Benchmark for Se (P3121)

Hole mobility at 300 K: lab: 5 cm²/(V s) (gray, 298 K); 0.15 cm²/(V s) (trigonal, single crystal, 1e+14 carriers per cm³, 298 K, Hall mobility, approximate, thermally activated mobility, not lattice-limited, Hall effect and conductivity) | calculated: PBEsol on HSE06 bands with spin–orbit coupling 73.27 cm²/(V s)